Computed values

crystal  symmetry  case  functional  remark  IP [eV]
monoclinic SSe3Sn2  No. 8  free-standing 2D crystal, N = 2 layers  DFT-LDA  doubtful  6.16
monoclinic Cu2Rb2S4Zr  No. 12  (010) face, 3.8 Å thick layer  DFT-LDA  -  4.16
monoclinic F3GeK  No. 11  (010) face, 11.2 Å thick layer  sX-LDA  -  6.84
orthorhombic AsBa4Se2  No. 63  (110) face, 8.7 Å thick layer  r2SCAN meta-GGA  -  2.02
orthorhombic SrTe4Y2  No. 63  (110) face, 8.3 Å thick layer  EV93  -  5.01
RbScS2  R-3m  (11-20) surface, 5.7 Å film  DFT (PBEsol)  -  4.15
Se5Tl2  -  (010)-oriented film, approximately 12 Å thick, with Te on the outermost Se sites  r2SCAN meta-GGA  -  4.61
tetragonal CdHgS2  No. 122  (110) face, 4.1 Å thick layer  r²SCAN+SOC  -  5.93